First-principles data

formula	space group	case	functional	remark	conduction-band effective mass [m0]
C10H11NTe	P-1, triclinic	pressurized to 2 GPa	r2SCAN+D4+SOC	-	1.76
BiTeF	P3m1, trigonal	-	TASK	-	0.18
LiNbO3-type TiMgO3	R3c, rhombohedral	+2% isotropic strain within the (0001) plane	HLE16	doubtful	2.34
C3H12GaN	R3m, rhombohedral	-	DFT (LDA)	doubtful	1.81
Cs2NaIrCl6	Fm-3m	on the lattice of Cs2AgIrCl6	DFT-PBEsol	-	0.63
HfAg3F7	Cm, monoclinic	-2.4% [100] uniaxial strain	DFT-PBEsol	-	0.67
AgLiC2	P-6m2, hexagonal	-1.5% isotropic strain within the (0001) plane	HSE12	-	0.34
tetragonal HfSrO3	-	-	DFT (r2SCAN)	-	0.61
Cs2Te3	Cmc2_1, orthorhombic	+2% axial strain along [100] at fixed cross-section	DFT (r2SCAN)	-	0.42
SiSb4Se7	P-3m1, trigonal	-	DFT (r2SCAN)	doubtful: the gap is so narrow that the bands may be inverted	0.15
anti-Ruddlesden–Popper Ca4As2O	I4/mmm, tetragonal	-1.5% isotropic strain within the (100) plane	vdW-DF-cx	-	0.26
ordered Ga0.25Al0.75N	C2/m, monoclinic	-	WC	-	0.39
GaTlLi2Se4	I-42m, tetragonal	strained +1.5% in shear between [001] and [110]	hybrid DFT (HSE06)	-	0.17
C20H16Br2	P-1, triclinic	+1.6% (001) biaxial strain, out-of-plane dimension fixed	r2SCAN+rVV10	doubtful	1.60
KCN	R3m, rhombohedral	-	DFT (r2SCAN)	-	0.93
Al5InP2Sb4	Cm, monoclinic	-	r2SCAN-L	-	0.16
Sr2NiWO6	I4/m	+1% uniaxial strain along [001]	DFT (r2SCAN)	doubtful	0.89
half-Heusler PtTiGe	-	+2.4% isotropic strain within the (110) plane	hybrid DFT (HSE06)	doubtful	2.12
MgSc2O4	Cmce	-	mBEEF	-	1.26
BaAl2SnO6	R-3	on the lattice of BaAl2PbO6	HLE16	-	0.58
AuLa5S8	I-4, tetragonal	-	DFT-PBEsol	-	0.78
Bi3O4I	P4/mmm, tetragonal	-	DFT (r2SCAN)	-	0.24
ordered Mg0.5Zn0.5Se0.5Te0.5	R3m, rhombohedral	-	hybrid DFT (HSE06)	-	0.15
Pb6STe5	C2/m	+1% biaxial strain in the (010) plane	DFT-PBEsol	-	0.12